Simulation summary

r2SCAN+rVV10 run on hydroxylated α-cristobalite SiO2(101) (single silanols, 4.9 OH/nm²), band of the O-H stretch of weakly hydrogen-bonded OH bonded to Si (2 modes per cell) at the reacting site after the step O-H* + Si(nPr)(OMe)3 → O-Si(nPr)(OMe)2* + MeOH, slab model with a cell area of 1.6 nm² (remark: such values missed their lab check in r2SCAN+rVV10; the product may have lower forms) finished: harmonic vibrational frequency of the band's lowest mode = 3718 cm⁻¹, max. harmonic freq. in the band = 3736 cm⁻¹
r2SCAN+rVV10 run on Si(100)-(2×1), with one OH and one H on each dimer, and every OH on the same side of the row, band of the antisymmetric deformation of CH3 bonded to Si (6 modes per cell) at the reacting site after the step O-H* + SiMe3(NMe2) → O-SiMe3* + HNMe2, 1.2 nm² cell (remark: the product may have lower forms) finished: harmonic vibrational frequency of the band's lowest mode = 1426 cm⁻¹, max. harmonic freq. in the band = 1454 cm⁻¹
r2SCAN+rVV10 run on NH2/NH-terminated β-Si3N4(0001) (6.0 NH2 nm⁻², 6.0 NH nm⁻²), band of the scissor of NH2 bonded to Si (4 modes per cell) at the reacting site after the step Mo(CO)6 → Mo(CO)5* + CO, slab model with a cell area of 1.5 nm² (remark: such values missed their lab check in r2SCAN+rVV10; the product may have lower forms) finished: harmonic vibrational frequency of the band's lowest mode = 1524 cm⁻¹, max. harmonic freq. in the band = 1569 cm⁻¹